PET-OMat-S (machine-learned potential) predicts that Ca$_2$Cu$_3$AlGe$_4$ (No. 115) has a lowest Γ-point phonon frequency excluding acoustic modes (imaginary reported as negative) of 61.67 cm-1.
HSE gives MgHg$_4$SeTe$_4$ (No. 160) a calculated energy gap of 0.00 eV.
SCAN predicts that Ir4ZnGa3 (P4/mmm) has a ΔE$_f$ of -0.40 eV atom⁻¹.
r2SCAN+D3(BJ) predicts that stishovite (SiO$_2$) (No. 136) (remark: doubtful: it includes the strain energy of another functional's geometry) has an energy relative to the C2/m phase of -57.88 meV per atom.
r²SCAN predicts that Ag$_2$SiS$_3$ (No. 14) ((001)-plane biaxial strain: +2%) has a maximum distance from S to its first-shell neighbors of 2.181 Å and a (001) out-of-plane strain of -2.379 %.
r²SCAN gives PbGe$_3$C (No. 44) (lattice fixed to that of SnGe$_3$C) an average distance from each atom to its closest neighbor of 2.271 Å and an average nearest-neighbor distance at the 8-coordinate Pb site of 3.082 Å.
PET-OMat-S (machine-learned potential) predicts that Ti$_2$ZnN (No. 194) has a stiffness matrix element C44 of 69.33 GPa, a Poisson's ratio ν$_H$ in the Hill approximation of 0.239, an aggregate compressional wave velocity V$_P$ of 6.460 km/s, a speed of sound (shear waves, polycrystal) of 3.785 km/s and an elastic Debye temperature θ$_D$ of 527.9 K.
GGA-PBEsol predicts that Ba$_3$Ga$_2$Ge$_2$ (No. 71) has a lowest Γ-point phonon frequency excluding acoustic modes (imaginary reported as negative) of 49.60 cm-1.
HSE gives LuNiC$_2$ (No. 129) a compression modulus of 187 GPa.
GGA-PBEsol predicts that MgMn$_2$HgSTe$_3$ (No. 6) (remark: not the ground state) has a density of electronic states g(E) within roughly 0.2 eV on either side of the Fermi level of 0.145 states/eV per atom, a spin polarization around the Fermi energy of 1.41 % and a largest local spin magnetic moment μ$_{spin}$ of 4.219 μB.
HSE predicts that Y$_2$BiSbO$_6$ (No. 146) (remark: doubtful) has a volume of 17.8 Å³/atom.
HSE gives BeCdHg4Zn2Te8 (Cm) (at 4 GPa) a calculated energy gap of 0.98 eV.
rev-vdW-DF2 gives BiS (P-3m1) (+3.6% shear strain between [1-100] and [0001]) (remark: doubtful) a density of electronic states g(E) within roughly 0.4 eV on either side of the Fermi level of 0.161 states/eV per atom.
LAK predicts that Rh$_2$Cd$_3$ (No. 164) has a density of electronic states g(E) within roughly 0.2 eV on either side of the Fermi level of 0.323 states/eV per atom.
LDA gives AsOF (No. 4) (P1 starting geometry) (remark: doubtful: it includes the strain energy of another functional's geometry) an energy relative to the P21 phase of 0.13 meV per atom.
PET-OMat-S (machine-learned potential) predicts that NaFe2Sb2 (I4/mmm) (+1.6% uniaxial strain along [100]) has an E$_{strain}$ of -0.050 meV per atom and a tension-positive uniaxial stress of 0.031 GPa.